(001)-oriented rock salt SrS surface, 14.9 Å film by HSE06@PBE -> calculated E_gap 3.5 eV; vs expt.: bulk SrS (face-centred cubic, Fm-3m): band gap = 4.3 eV